DFT results

DFT-HSE06 predicts that Zn₃S₂Te in I4̄m2, No. 119 ((001) biaxial strain, ε_∥ = +3.6%, ε_⊥ = 0) has a calculated electronic band gap of 1.97 eV. DFT-PBEsol predicts that Ru3AlNi2 in P3m1 has a bulk modulus of 252 GPa. HISS gives MgB₂SiN₄ in I4̄2m, No. 121 a calculated electronic band gap of 5.11 eV. DFT-r2SCAN predicts that the mercury zinc sulfide HgZn₄S₅ in I4̄, No. 82 (ε_biax = +0.8% in the (001) plane) has a lowest zone-center optical phonon frequency (negative if imaginary) of 55.56 1/cm, an orientationally averaged electronic relative permittivity ε_r,∞ of 5.970 and a long-wavelength index of refraction (isotropic average) of 2.443. DFT-HSE06 predicts that BaCoIn3 in Pm-3m (on the lattice of BaRuIn3) has an electronic DOS in a window of about ±0.2 eV centered on the Fermi energy of 0.323 states/eV per atom and a maximum site-projected spin moment of 1.711 μB. DFT-r2SCAN predicts that the Zr-Ti-W compound ZrTi₂W in P4/mmm, No. 123 has an electronic DOS in a window of about ±0.2 eV centered on the Fermi energy of 1.487 states/eV per atom, an average v_F of 2.977 10⁵ m/s, a direction-averaged Drude plasma frequency of 4.975 eV, an unscreened plasma energy in the basal plane of 5.416 eV, a c-axis unscreened plasma energy of 3.947 eV and an orientationally averaged ρλ figure of merit of 6.830 10⁻¹⁶ Ω m². DFT-PBEsol gives RbCN in Pmmn a bulk modulus of 15 GPa. r2SCAN+SOC predicts that TaNbSi₃C₅ in P3m1, No. 156 (pressure: 4.5 GPa) has an average volume per atom of 11.7 Å3/atom. DFT-r2SCAN gives SiGe in P21 an average volume per atom of 19.5 Å3/atom. LMBJ predicts that Rb₂K₂Na₄SeS₃ in I4mm, No. 107 has a calculated electronic band gap of 4.69 eV. DFT-r2SCAN predicts that the tungsten hydride WH in P6₃/mmc, No. 194 (ε_biax = -1.5% in the (0001) plane) has a length of lattice vector a of 2.884 Å, a cell parameter along the c axis of 4.785 Å, a crystal density of 17.81 g/cm3, a ⟨d_NN⟩ of 2.050 Å, a shortest center-to-vertex distance in the W coordination polyhedron of 2.050 Å and a longest W–X distance (X = first-shell neighbor) of 2.050 Å. r2SCAN+D3(BJ) gives CuSnS3 in R-3 (-0.75% uniaxial strain along [0001]) an electronic DOS in a window of about ±0.2 eV centered on the Fermi energy of 0.663 states/eV per atom. DFT-PBEsol predicts that the zinc indium sulfide Zn₅In₂S₈ in I4̄m2, No. 119 has a lowest zone-center optical phonon frequency (negative if imaginary) of 50.10 1/cm, an orientationally averaged electronic relative permittivity ε_r,∞ of 6.378, a mean κ_lat (T = 300 K) of 9.511 W m-1 K-1, a κ_L perpendicular to c at 300 K of 9.168 W m-1 K-1, a κ_L along the c axis at 300 K of 10.20 W m-1 K-1 and an isotropic average of the lattice thermal conductivity tensor at 300 K in the absence of isotopic disorder of 9.737 W m-1 K-1. DFT-PBEsol gives the Mg-Ag-Zn compound Mg₂AgZn₃ in R3̄m, No. 166 an electronic DOS in a window of about ±0.4 eV centered on the Fermi energy of 0.253 states/eV per atom. DFT-PBEsol gives the Fe-Ni compound FeNi₅ in Cmmm, No. 65 a lowest zone-center optical phonon frequency (negative if imaginary) of 192.5 1/cm. GFN1-xTB (tight binding) predicts that In₄As₃Bi in P4̄3m, No. 215 (remark: without LO-TO splitting) has a highest-frequency Γ mode without LO–TO splitting of 200 1/cm. M11-L gives AcBr2I in Cmcm a calculated electronic band gap of 3.24 eV. EAM (force field) predicts that the Mo-Pd-Ni compound MoPdNi₄ in F4̄3m, No. 216 has a longitudinal acoustic velocity (polycrystalline average) of 5.100 km s⁻¹, a transverse sound velocity v_t of the polycrystalline aggregate of 2.623 km s⁻¹ and a Debye temperature Θ_D from the average sound velocity of 375.1 K. DFT-PBEsol gives the calcium aluminum nitride Ca₂AlN₄ in I4/mmm, No. 139 (same cell size and shape as Ca₂AlO₄) an electronic DOS in a window of about ±0.2 eV centered on the Fermi energy of 0.775 states/eV per atom. DFT-r2SCAN gives V2W in P-3m1 a phonon contribution to the basal-plane electrical resistivity at 300 K of 16.75 uOhm cm, a ρ_ph(300 K) along c of 18.60 uOhm cm, an electron-phonon coupling constant λ of 0.727 and a mean free path l_e of conduction electrons at 300 K of 4.067 nm. rVV10 predicts that Bi₇AsS₁₂ in Pm, No. 6 has an average volume per atom of 25.7 Å3/atom. PET-MAD-S 1.6+D3(BJ) (machine-learned potential) gives InGa₃Te₂S₂ in P3m1, No. 156 (under +1.12% shear between [11̄00] and [112̄0]) a lowest zone-center optical phonon frequency (negative if imaginary) of 20.88 1/cm. PET-MAD-S 1.6 (machine-learned potential) predicts that SrCaNBr in P6₃mc, No. 186 has an enthalpy of formation of -1.63 eV atom⁻¹. PET-OMat-S (machine-learned potential) predicts that Sm6ZnCu2Al3 in Cmmm has an enthalpy of formation of -0.31 eV atom⁻¹. DFT-PBEsol predicts that the cesium sodium magnesium phosphide CsNaMg₂P₂ in P4mm, No. 99 has a lowest zone-center optical phonon frequency (negative if imaginary) of 69.66 1/cm. DFT-PBEsol gives VS in Pnma (remark: without LO-TO splitting) a highest-frequency Γ mode without LO–TO splitting of 412 1/cm. BLYP predicts that the Mg-Sc-Cu-Sn compound MgScCuSn in F4̄3m, No. 216 (remark: without LO-TO splitting) has a highest-frequency Γ mode without LO–TO splitting of 232 1/cm. PET-OMat-S (machine-learned potential) gives Ga₂Se₂Te in I4₁md, No. 109 (ε_biax = +1.5% in the (100) plane) an E(ε) − E(0) of 1.803 meV/atom and a mean in-plane normal stress in the tension-positive convention of 0.578 GPa. DFT-r2SCAN gives AlB₃P₂Sb₂ in Cmm2, No. 35 a transverse sound velocity v_t of the polycrystalline aggregate of 4.178 km s⁻¹ and a Debye temperature Θ_D from the average sound velocity of 533.7 K. DFT-PBEsol predicts that the barium oxide BaO₄ in C2/c, No. 15 has an enthalpy of formation of -1.14 eV atom⁻¹. r2SCAN+rVV10 predicts that the Sr-La-Ni compound SrLaNi₄ in F4̄3m, No. 216 has a calculated electronic band gap of 0.00 eV. TASK gives CsRbNa2Se2 in P4mm a directional harmonic mean hole mass ⟨1/m_h*⟩⁻¹ of 1.462 mₑ.